{"formula": "Ag2HgSe4", "sg": "I41/a", "xc": "DFT-HSE06", "theoretical min. direct gap [eV]": 0.964, "direction-averaged hole mass m_h (harmonic mean) [mₑ]": 0.490}